First-principles data

- Sr3WO6 (space group C2/m), +2% biaxial strain in the (010) plane, other dimensions held: HSE06 electron band mass 0.93 mₑ
- monoclinic C8H4N2S2 (space group P21/c): r2SCAN+rVV10 (remark: doubtful) electron band mass 6.17 mₑ